Simulation summary

MgLa2 [P4/mmm] was studied in r2SCAN, where its density of states within about 0.2 eV of the Fermi energy equals 1.193 states/eV per atom, its directionally averaged bare plasma frequency equals 3.056 eV, its ωp (basal plane) equals 3.292 eV, its ωp ∥ c equals 2.519 eV, its ρ × λ (directional average) equals 17.90 10⁻¹⁶ Ω m² and its bulk resistivity × MFP, basal plane equals 15.45 10⁻¹⁶ Ω m².
Within PET-OMAD-S (machine-learned potential), Al6PAs5 [C222, no. 21] is found to have a polycrystalline shear modulus in the Voigt-Reuss-Hill approximation of 36.92 GPa, an E_Hill of 94.15 GPa, a ν (Hill average) of 0.275, a Vickers hardness (empirical model) of 5.575 GPa, a speed of sound (longitudinal, polycrystalline) of 5.833 km s⁻¹ and an isotropic aggregate VS of 3.250 km s⁻¹.
Within Stillinger-Weber (force field), Hg3SSeTe [Imm2, no. 44] is found to have a bulk modulus B of 51 GPa.
SnNa2As2 [P-3m1, no. 164] was studied in PBEsol, where its ΔHf equals -0.13 eV atom⁻¹.
Within PBEsol, MgBaO2 [P4/nmm, no. 129] (at 4 GPa) is found to have a lowest optical-branch frequency at the BZ center (negative for an imaginary mode) of 86.40 1/cm.
Within PBEsol, HfCu2MgTe4 [I-42m, no. 121] (-2% biaxial strain parallel to (001)) (remark: doubtful) is found to have a static dielectric constant κ of 12.6.
Na3HF2 [Immm, no. 71] (+1.6% [001] uniaxial strain, lateral dimensions fixed) was studied in HSE06, where its calculated bandgap energy equals 5.74 eV.
Ni2Zn2Ge [P-3m1] was studied in PET-OMat-S (machine-learned potential), where its polycrystalline shear modulus in the Voigt-Reuss-Hill approximation equals 53.56 GPa, its E_Hill equals 140.1 GPa, its C11 equals 202.8 GPa, its C12 equals 103.2 GPa, its C13 equals 69.22 GPa and its C33 equals 207.7 GPa.
Mg2NaCsAs2 [P4mm, no. 99] was studied in optPBE-vdW, where its average volume per atom equals 29.5 Å³/atom.
Within PBEsol, Cd4SSe2Te [P3m1, no. 156] is found to have a C44 of 12.33 GPa, a ν (Hill average) of 0.368, a speed of sound (longitudinal, polycrystalline) of 3.526 km s⁻¹, an isotropic aggregate VS of 1.609 km s⁻¹ and a θD from the mean sound velocity of 176.4 K.
GaZnNi [Amm2, no. 38] was studied in PET-OMat-S (machine-learned potential) (remark: without LO-TO splitting), where its highest optical phonon frequency at Γ equals 281 1/cm.
NaCu2VSe4 [P-42m] was studied in r2SCAN, where its calculated bandgap energy equals 0.89 eV.